First-principles data

Formula & Symmetry & Functional & Maximum spin magnetic moment on a single atom [μB] \\
\hline
MnSi$_2$Zr & Immm, no. 71 & GGA-PBE & 1.570 \\
C$_4$Cd$_3$FeO$_{12}$ & P$\bar{1}$, no. 2 & r²SCAN & 3.670 \\